| Crystal | Symmetry | System | Theory | Remark | QTAIM charge of the Mo atom with the defect in the +4 charge state [e] |
|---|---|---|---|---|---|
| rutile TiO2 | P42/mnm | Mo_i defect | r²SCAN | the guest may have taken a host atom's site | 2.50 |